FeGaAlSe4 (I-4) / r2SCAN / incompressibility: 43 GPa
Pt5SnSb (P4/mmm) / r2SCAN / incompressibility: 195 GPa